First-principles data

At the HSE06 level, a substitutional niobium impurity at the tin site in ilmenite-type CaSnO<sub>3</sub> (1 of 8 replaced) shows a ΔE<sub>sub</sub> of -2.46 eV.